Computed values

Crystal	Symmetry	Method	Calculated smallest direct gap [eV]
NaBaHgBi	F-43m	HSE06	1.090